Simulation summary

## EuPb$_{2}$I$_{6}$ [R-3m, rhombohedral]
DFT-HSE06 results
calculated electronic band gap: 2.21 eV